At the r²SCAN level, the (001) surface plane of orthorhombic Ca₃MgPd₃ in Cmcm (terminated by a half layer of Mg over Pd) shows a Mg surface-atom displacement along the outward normal, referenced to the slab center of -0.04 Å.

At the r2SCAN with HSE06 band edges level, interstitial O in Mg2TiO4 in P4122 (remark: further charges may be stable) shows a spectral width of the emission at T = 300 K (h⁺ capture, initial q = -2) of 0.76 eV.

According to HSE06, the (11-26) surface plane of rhombohedral LiTaF₆ in R-3 (terminated by a half layer of F over F, a half layer of F and LiTa, from the bulk band edges) has a conduction band minimum below the vacuum level of 3.47 eV.

At the HSE06 level, the F–Al complex (Fᵢ–Al_Si) in low quartz (SiO₂) (remark: Al_Si–F_i(0) can rearrange into a lower defect; Al_Si–F_i can rearrange into a lower defect; F_i can rearrange into a lower defect) shows a binding energy (positive if bound) for neutral defects of 1.54 eV.

According to HSE06, the (33-1) surface plane of monoclinic Mg₃TeSe₂ in Cc (terminated by Mg₂TeSe₂ over Mg, from the bulk band edges) has a conduction band minimum below the vacuum level of 3.24 eV.

At the r2SCAN+rVV10 with HSE06 band edges level, interstitial Ca in CaHAsO4·H2O in Pbcn (remark: further charges may be stable) shows a (+2/0) CTL above the VBM of 3.52 eV and a (+2/0) CTL below the CBM of 2.75 eV.

According to r2SCAN+rVV10, a neutral Ge vacancy (VGe) in hexagonal GeSb₄Te₇ in P-3m1 (Ge-rich) has an unrelaxed defect formation energy of 0.04 eV and a ΔM_tot of 0.0 μB.

At the HSE06 level, Ge on In's site next to Ti on In's site in bixbyite In2O3 in Ia-3 shows a binding energy (positive if bound) for Ge_In⁺¹ + Ti_In⁺¹ ⇌ (Ge_In–Ti_In)⁺² of -0.33 eV.

According to r2SCAN with HSE06 band edges, P replacing Si (PSi) in tetragonal Cd₃SiO₅ in P4/nmm (in the growth that favours it most) (remark: Its formation energy is below zero at every Fermi level, so either the crystal takes up this defect in bulk, or a competing phase that would limit it isn't listed) has a formation energy at the VBM for charge state +1 of -2.70 eV and a formation energy at the VBM for charge state 0 of -0.20 eV.

According to r2SCAN with HSE06 band edges, a N vacancy (VN) in rhombohedral CaCN₂ in R-3m (in the growth that favours it most) has a formation energy at the VBM for charge state +1 of -1.70 eV, a formation energy at the VBM for charge state 0 of 1.99 eV, a formation energy at the VBM for charge state -1 of 6.28 eV, a formation energy at the VBM for charge state -2 of 11.31 eV and a formation energy at the VBM for charge state -3 of 16.61 eV.

At the r2SCAN+rVV10 level, the (10-11) surface of Sb3Se4 in R-3m (ending in Sb over Se, Se, Sb and Se) shows a Sb surface-atom displacement along the outward normal, referenced to the slab center of -0.25 Å.

At the r2SCAN with HSE06 band edges level, a S vacancy (VS) in monoclinic SrCa₅S₆ in C2/m (site 8j at 0.24 0.33 0.75, in the growth that favours it most) (remark: further charges may be stable) shows a ΔH_f (E_F = E_VBM + E_g/2) of -0.71 eV.

At the r2SCAN with HSE06 band edges level, Mg replacing Y (MgY) in β-Y₂Si₂O₇ (remark: further charges may be stable) shows a 0–0 transition energy for electron capture starting from charge state 0 of 4.92 eV, a lattice reorganization energy λ (e⁻ capture, initial q = 0) of 1.47 eV, a ⟨ħω⟩ (e⁻ capture, initial q = 0) of 70 meV, a lower-bound estimate of the Huang–Rhys parameter S for electron trapping in charge state 0 of 20.9, a classical barrier for electron capture by multiphonon emission at a center of charge 0 of 2.03 eV and a peak emission energy E_em for electron capture at charge 0 (if radiative) of 3.45 eV.

According to r²SCAN, a dilute Mo solute in Mn3Al9Si in P63/mmc (remark: it replaces Mn) has an enthalpy of dissolution per solute atom at saturation of 0.87 eV, a misfit volume ΔV of 9.7 Å³ per solute atom and a magnetic moment of the solute atom of 0.1 μB.

At the r2SCAN with HSE06 band edges level, interstitial H (Hᵢ) in cubic Mg₆ZrO₈ in Fm-3m (remark: The perfect crystal gains by a distortion that a defect or a carrier set off in another calculation, so it is probably unstable at 0 K, and these numbers are for the undistorted form) shows a number of unpaired spins in charge state +1 of 0.00, a number of unpaired spins in charge state 0 of 1 and a number of unpaired spins in charge state -1 of 0.00.

According to HSE06, Ca on Al's site next to S on N's site in wurtzite AlN in P63mc has a magnetic moment (q = +2) of 2 μB, a magnetic moment (q = +1) of 1 μB and a magnetic moment (q = 0) of 0 μB.